DFT results

crystal, functional, remark, result
"melt-quenched amorphous Si:H (18 at.% H, density 2.319 g/cm³)", r²SCAN+rVV10, a learned potential made the glass, Young's modulus of elasticity 108 GPa; mean coordination 4.01; average distance between bonded atoms 2.331 angstrom; formation energy E_f 0.245 eV atom⁻¹; p 4.1 GPa
melt-quenched amorphous Ti-Zr-Ta-O (cation ratio Ti:Zr:Ta = 41:36:23), r²SCAN+rVV10, a learned potential made the glass, mass density ρ_m 5.567 g/cc; Young's modulus of elasticity 121 GPa; mean cation coordination number 5.96; average distance between bonded atoms 2.021 angstrom; formation energy E_f -3.35 eV atom⁻¹
melt-quenched amorphous Si-B-O (cation ratio Si:B = 59:41), r²SCAN+rVV10, a learned potential made the glass, mass density ρ_m 2.074 g/cc; Young's modulus of elasticity 43.3 GPa; mean cation coordination number 3.58; average distance between bonded atoms 1.533 angstrom; formation energy E_f -2.80 eV atom⁻¹
melt-quenched amorphous Ta-Zr-O (cation ratio Ta:Zr = 73:27), r²SCAN with HSE06's shift, a learned potential made the glass, calculated Tauc gap energy E_T 4.71 eV; real part of the refractive index at 633 nm 2.150
melt-quenched amorphous HZO (Zr:Hf = 86:14), r²SCAN, a learned potential made the glass, static dielectric constant ε_0 24.0
amorphous Si78Ca22 oxynitride with 54% N, r²SCAN+rVV10, a learned potential made the glass, mass density ρ_m 2.833 g/cc; Young's modulus of elasticity 136 GPa; mean cation coordination number 4.45; average distance between bonded atoms 1.927 angstrom; formation energy E_f -2.01 eV atom⁻¹
melt-quenched amorphous P/Li-doped SiO2 (11 cation % P and 10 cation % Li), r²SCAN, a learned potential made the glass, static dielectric constant ε_0 4.34
melt-quenched amorphous HZO (Zr:Hf = 83:17), r²SCAN with HSE06's shift, a learned potential made the glass, calculated Tauc gap energy E_T 5.17 eV; real part of the refractive index at 633 nm 2.175
melt-quenched amorphous Si-doped Ta2O5 (9 cation % Si), r²SCAN+rVV10, a learned potential made the glass, mass density ρ_m 6.945 g/cc; Young's modulus of elasticity 88.5 GPa; mean cation coordination number 5.41; average distance between bonded atoms 1.926 angstrom; formation energy E_f -3.01 eV atom⁻¹
melt-quenched amorphous Si39.3Al2.5O9.9N48.3, r²SCAN, a learned potential made the glass, static dielectric constant ε_0 8.22
melt-quenched amorphous Ta-Hf-Sc-La-O (cation ratio Ta:Hf:Sc:La = 45:28:21:6), r²SCAN, a learned potential made the glass, static dielectric constant ε_0 19.7
"melt-quenched amorphous germanium-tellurium-selenium (21 at.% Ge, 51 at.% Te and 28 at.% Se)", r²SCAN+rVV10, a learned potential made the glass, mass density ρ_m 5.006 g/cc; Young's modulus of elasticity 17.5 GPa; mean coordination 2.48; average distance between bonded atoms 2.579 angstrom; formation energy E_f -0.0221 eV atom⁻¹
"melt-quenched amorphous germanium-tellurium-selenium (9 at.% Ge, 77 at.% Te and 14 at.% Se)", r²SCAN with HSE06's shift, a learned potential made the glass, real part of the refractive index at 1550 nm 4.431
melt-quenched amorphous Si25.3Ca14.1Al2.1O40.4N18.2, r²SCAN with HSE06's shift, a learned potential made the glass, calculated Tauc gap energy E_T 5.32 eV; real part of the refractive index at 633 nm 1.749
melt-quenched amorphous Si31.9Sr10.1O26.1N31.9, r²SCAN, a learned potential made the glass, static dielectric constant ε_0 8.98
melt-quenched amorphous Ge/Zn-doped In2O3 (8 cation % Ge and 7 cation % Zn), r²SCAN with HSE06's shift, a learned potential made the glass, real part of the refractive index at 633 nm 2.118
amorphous Al55Y31Si14 oxide, r²SCAN, a learned potential made the glass, calculated band gap (tail states included) 4.26 eV
melt-quenched amorphous (Zr0.58Si0.23Ti0.19)O2, r²SCAN+rVV10, a learned potential made the glass, mass density ρ_m 4.441 g/cc; Young's modulus of elasticity 120 GPa; mean cation coordination number 5.67; average distance between bonded atoms 2.014 angstrom; formation energy E_f -3.41 eV atom⁻¹
melt-quenched amorphous In-Zn-Ge-Al-O (cation ratio In:Zn:Ge:Al = 70:13:11:6), r²SCAN+rVV10, a learned potential made the glass, mass density ρ_m 6.290 g/cc; Young's modulus of elasticity 97.7 GPa; mean cation coordination number 5.28; average distance between bonded atoms 2.085 angstrom; formation energy E_f -1.84 eV atom⁻¹
melt-quenched amorphous Si-P-B-O (cation ratio Si:P:B = 56:24:20), r²SCAN with HSE06's shift, a learned potential made the glass, calculated Tauc gap energy E_T 7.92 eV; real part of the refractive index at 633 nm 1.486
"melt-quenched amorphous germanium-arsenic-tellurium (18 at.% Ge, 42 at.% As and 40 at.% Te)", r²SCAN with HSE06's shift, "a learned potential made the glass; this method failed a lab check: Tauc gap, between like materials", calculated Tauc gap energy E_T 0.700 eV
melt-quenched amorphous La/Si-doped Nb2O5 (8 cation % La and 7 cation % Si), r²SCAN+rVV10, a learned potential made the glass, mean cation coordination number 5.58; average distance between bonded atoms 2.000 angstrom; formation energy E_f -2.91 eV atom⁻¹
amorphous Ge32As20Se28Te20, r²SCAN+rVV10, a learned potential made the glass, mass density ρ_m 4.850 g/cc; Young's modulus of elasticity 23.5 GPa; mean coordination 2.84; average distance between bonded atoms 2.505 angstrom; formation energy E_f -0.0311 eV atom⁻¹
melt-quenched amorphous Hf32.1Al3.6O54.1N10.3, r²SCAN with HSE06's shift, a learned potential made the glass, calculated Tauc gap energy E_T 4.24 eV; real part of the refractive index at 633 nm 2.176
melt-quenched amorphous Ta-Si-Ge-O (cation ratio Ta:Si:Ge = 74:14:12), r²SCAN+rVV10, a learned potential made the glass, mass density ρ_m 6.407 g/cc; Young's modulus of elasticity 80.2 GPa; mean cation coordination number 5.15; average distance between bonded atoms 1.889 angstrom; formation energy E_f -2.87 eV atom⁻¹
amorphous In81Si19 oxide, r²SCAN+rVV10, a learned potential made the glass, mass density ρ_m 6.094 g/cc; Young's modulus of elasticity 95.3 GPa; mean cation coordination number 5.32; average distance between bonded atoms 2.084 angstrom; formation energy E_f -2.03 eV atom⁻¹
melt-quenched amorphous (La0.58Al0.42)2O3, r²SCAN with HSE06's shift, a learned potential made the glass, calculated Tauc gap energy E_T 5.38 eV; real part of the refractive index at 633 nm 1.914
melt-quenched amorphous In-Mg-Al-O (cation ratio In:Mg:Al = 57:30:13), r²SCAN, a learned potential made the glass, static dielectric constant ε_0 13.5
amorphous Sn52Hf20Ga14W14 oxide, r²SCAN, a learned potential made the glass, static dielectric constant ε_0 14.0
"melt-quenched amorphous germanium-tellurium-selenium (33 at.% Ge, 47 at.% Te and 20 at.% Se)", r²SCAN with HSE06's shift, a learned potential made the glass, real part of the refractive index at 1550 nm 3.666
amorphous Si87Zn13 oxide, r²SCAN+rVV10, a learned potential made the glass, mass density ρ_m 2.465 g/cc; Young's modulus of elasticity 60.4 GPa; mean cation coordination number 3.92; average distance between bonded atoms 1.654 angstrom; formation energy E_f -2.83 eV atom⁻¹
melt-quenched amorphous Al-Y-Si-O (cation ratio Al:Y:Si = 58:29:13), r²SCAN+rVV10, a learned potential made the glass, mass density ρ_m 3.673 g/cc; Young's modulus of elasticity 122 GPa; mean cation coordination number 4.99; average distance between bonded atoms 1.979 angstrom; formation energy E_f -3.38 eV atom⁻¹